{"formula": "alpha-Al2O3", "sg": "R-3c", "case": "La on Al's site next to interstitial H, charge 0, spin 1/2, about C1 symmetry, nucleus: H with 2 Al at 1.90 to 2.02 Å, 6 O at 1.97 to 2.15 Å and 1 La at 2.82 Å, part of the defect and with the most spin", "xc": "PBEsol on HSE06 geometries", "remark": "this charge is never the stable one", "isotropic ¹H hyperfine coupling a [MHz]": 1260, "axial ¹H hyperfine coupling b (A∥ = a + 2b) [MHz]": 7.12, "net spin on the atom (in its Voronoi cell) [electrons]": 0.608}